{"compound": "KNa2UF6", "space_group": "R3", "method": "r2SCAN+U", "calculated E_g [eV]": 1.37}
{"compound": "Cs2SrBr2Cl2", "space_group": "I4/mmm", "method": "r2SCAN+rVV10", "energy separation ΔE to the next valence band [eV]": 0.00}
{"compound": "La2NiCu2", "space_group": "C2/m", "method": "DFT (r2SCAN)", "copper 3d occupation number per atom": 9.7, "E_F-referenced center of mass of the occupied Cu 3d partial DOS [eV]": -3.24}
{"compound": "ordered Ta0.5Nb0.5ON", "space_group": "C2/m", "method": "DFT (r2SCAN)", "NN Nb–N separation [angstrom]": 1.88, "NN Ta–O separation [angstrom]": 1.91}
{"compound": "Cu3Au7", "space_group": "C2/m", "method": "DFT (r2SCAN)", "DOS at the Fermi level (SOC included) [per eV per atom]": 0.28}
{"compound": "Pd3Cu3Ag", "space_group": "P6_3/m", "method": "DFT (r2SCAN)", "density of states at the Fermi level [per eV per atom]": 0.47}
{"compound": "YNiAl2", "space_group": "Pnma", "method": "DFT (r2SCAN)", "mean Bader basin volume V_Bader of Y [Å^3]": 16.0, "mean Bader basin volume V_Bader of Ni [Å^3]": 26.6, "mean Bader basin volume V_Bader of Al [Å^3]": 14.0}
{"compound": "Sr3MgMn2O7", "space_group": "Pmm2", "method": "r2SCAN+U", "mean Bader basin volume V_Bader of Sr [Å^3]": 16.5, "mean Bader basin volume V_Bader of Mg [Å^3]": 4.8, "mean Bader basin volume V_Bader of Mn [Å^3]": 8.3, "mean Bader basin volume V_Bader of O [Å^3]": 14.2}
{"compound": "V15Al", "space_group": "Pm-3m", "method": "DFT (r2SCAN)", "V 3d partial density of states at the Fermi level per eV per V atom": 0.90, "Al 3p partial density of states at the Fermi level per eV per Al atom": 0.37}
{"compound": "Na2LiGaBr4", "space_group": "Imma", "method": "r2SCAN+rVV10", "mean net atomic charge of Na from Bader analysis [e]": 0.87, "mean net atomic charge of Li from Bader analysis [e]": 0.93, "mean net atomic charge of Ga from Bader analysis [e]": 0.65, "mean net atomic charge of Br from Bader analysis [e]": -0.83}
{"compound": "RhPd8", "space_group": "I4/mmm", "method": "DFT (r2SCAN)", "remark": "metallic, and in good metals electrons carry most of the heat", "K/G": 2.74, "longitudinal elastic wave velocity (v_l) [km s⁻¹]": 4.89, "sound velocity v_T (shear mode) [km s⁻¹]": 2.42, "Debye-averaged speed of sound [km s⁻¹]": 2.72, "Debye temp. [K]": 329, "minimum phonon thermal conductivity [W/(m K)]": 0.89}
{"compound": "LaMg2Al9", "space_group": "R-3m", "method": "DFT (r2SCAN)", "unscreened Drude plasma energy [eV]": 5.71, "energy of the lowest plasmon mode [eV]": 14.06, "quasi-static Q_LSPR (−ε_1/ε_2) at 633 nm": 0.80, "α_s (opaque sample) [%]": 22, "daylight transmittance of a 10 nm film [%]": 12, "width of the hyperbolic frequency range [eV]": 0.00}
{"compound": "FeAsO4", "space_group": "I-4", "method": "r2SCAN+U", "calculated E_g [eV]": 3.36}
{"compound": "cubic NdAlO3", "method": "DFT (r2SCAN)", "E_form [eV per atom]": -3.56, "expt.": "NdAlO3 (perovskite, R-3c): formation enthalpy -1794.1 kJ/mol (298 K)"}
{"compound": "Ca3U2PuN6", "space_group": "C2/m", "method": "DFT (r2SCAN)", "DOS at the Fermi level (SOC included) [per eV per atom]": 0.49}
{"compound": "Rb2W3O9(TeO3)", "space_group": "P31c", "method": "DFT (r2SCAN)", "C11 [GPa]": 163, "C12 [GPa]": 65.4, "C13 [GPa]": 24.5, "C33 [GPa]": 54.7, "C44 [GPa]": 12.9, "C15 [GPa]": 3.1}
{"compound": "Dy6Co2Al", "space_group": "Immm", "method": "DFT (r2SCAN)", "remark": "4f moments left out", "d ln μ/d ln V of the magnetic moment μ": 7.40, "inverse volume compressibility [GPa]": 54.9}
{"compound": "IrZn2Al", "space_group": "I4/mmm", "method": "DFT (r2SCAN)", "mean Bader basin volume V_Bader of Ir [Å^3]": 24.0, "mean Bader basin volume V_Bader of Zn [Å^3]": 12.3, "mean Bader basin volume V_Bader of Al [Å^3]": 6.1}
{"compound": "C16H12FIO2S", "space_group": "P-1", "method": "r2SCAN+rVV10", "NN C–H separation [angstrom]": 1.08, "NN C–F separation [angstrom]": 1.35, "NN C–O separation [angstrom]": 1.36, "minimum C–C interatomic distance [angstrom]": 1.37, "NN O–S separation [angstrom]": 1.49, "NN C–I separation [angstrom]": 2.11}
{"compound": "Ag2Au2In", "space_group": "C2/m", "method": "DFT (r2SCAN)", "product of resistivity and electron mean free path along the least favourable axis [×10⁻¹⁶ Ω m²]": 13.3}
{"compound": "Mg6Rh5Pd", "space_group": "Cmmm", "method": "DFT (r2SCAN)", "product of resistivity and electron mean free path along the least favourable axis [×10⁻¹⁶ Ω m²]": 10.1}
{"compound": "CaIrN", "space_group": "P4_2/mmc", "method": "hybrid DFT (HSE06)", "bandgap calculated with spin–orbit coupling (SOC) [eV]": 0.00}
{"compound": "GdCrCl6", "space_group": "C2", "method": "r2SCAN+U+rVV10", "calculated smallest valence-to-conduction band separation at the same k-point [eV]": 2.91}
{"compound": "Ba2CdUS5", "space_group": "Cmc2_1", "method": "r2SCAN+rVV10", "total magnetic moment per atom [Bohr magnetons per atom]": 0.22}
{"compound": "UO2(SeO4)", "space_group": "P2_1/c", "method": "DFT (r2SCAN)", "hole effective mass at 3 degrees from the direction perpendicular to the ab plane [m_e]": 3.5, "hole eff. mass (b direction) [m_e]": 8.3, "effective mass of holes at 3° to the a-axis [m_e]": 24}
{"compound": "Sr2Ag3AuAl4", "space_group": "P-4m2", "method": "DFT (r2SCAN)", "unscreened Drude plasma energy [eV]": 5.29, "unscreened plasma energy (minimum over polarisation directions) [eV]": 4.18, "energy of the lowest plasmon mode [eV]": 9.62, "quasi-static Q_LSPR (−ε_1/ε_2) at 633 nm": 0.98, "α_s (opaque sample) [%]": 28, "daylight transmittance of a 10 nm film [%]": 33}
{"compound": "Rb2Sb4S7", "space_group": "P2_1/c", "method": "r2SCAN+rVV10", "hole eff. mass (b direction) [m_e]": 0.94, "effective hole mass along a direction tilted 17° from the c axis [m_e]": 1.4, "valence-band hole effective mass at an angle of 17° to the reciprocal axis a* [m_e]": 1.9}
{"compound": "C9H3Cl3N4O5", "space_group": "P2_1", "method": "r2SCAN+rVV10", "E_form [eV per atom]": -0.08}
{"compound": "HgRuBr2F4", "space_group": "C2/m", "method": "hybrid DFT (HSE06)", "calculated smallest valence-to-conduction band separation at the same k-point [eV]": 2.38}
{"compound": "Ca2RhPd3As4", "space_group": "P-4m2", "method": "DFT (r2SCAN)", "Ca 3d partial density of states at the Fermi level per eV per Ca atom": 0.33, "Rh 4d partial density of states at the Fermi level per eV per Rh atom": 1.38, "Pd 4d partial density of states at the Fermi level per eV per Pd atom": 0.34, "As 4s partial density of states at the Fermi level per eV per As atom": 0.053, "As 4p partial density of states at the Fermi level per eV per As atom": 0.50}
{"compound": "Li2TiN2", "space_group": "P-3m1", "method": "r2SCAN shifted to the HSE06 gap", "index of refraction at 589 nm for light polarized perpendicular to the c-axis": 3.37, "refractive index along the c axis at 589 nm": 2.72}
{"compound": "Ce2AcPt4", "space_group": "Immm", "method": "DFT (r2SCAN)", "E_form [eV per atom]": -1.21}